Simulation summary

crystal, symmetry, functional, per-atom electron population of the occupied Y(4d) states, normalized first moment of the occupied Y 4d projected density of states about E_F [eV], per-atom electron population of the occupied Pd(4d) states, normalized first moment of the occupied Pd 4d projected density of states about E_F [eV], per-atom electron population of the occupied Cu(3d) states, normalized first moment of the occupied Cu 3d projected density of states about E_F [eV]
intermetallic Y3PdCu2Al3, "P-62m, no. 189", DFT-r2SCAN, 2.1, -2.02, 9.3, -3.76, 9.7, -3.30